{"formula": "bare Si(100), with buckled dimers (p(2×2))", "case": "reaction B2H6 → B2H5* + H*, 1.18 nm² cell", "xc": "HSE06-D3(BJ)//r²SCAN+rVV10", "remark": "r2SCAN+rVV10 missed its lab check on barriers; a lower path may exist; other bonds change too", "activation energy from the adsorbed state [eV]": 0.04, "TS energy relative to separated reactants [eV]": -0.46, "largest barrier from a minimum on the path itself [eV]": 0.56}
{"formula": "amorphous SiO2 with 4.1 F per nm²", "case": "reaction MoCl5 → MoCl4* + Cl* (opening one of the surface's Si-O bonds), 1.45 nm² cell", "xc": "optB88-vdW//r²SCAN+rVV10", "remark": "r2SCAN+rVV10 missed its lab check on barriers; one patch of a glass that a learned potential made; the slab has a lower form", "activation energy from the adsorbed state [eV]": 1.35, "TS energy relative to separated reactants [eV]": 0.52}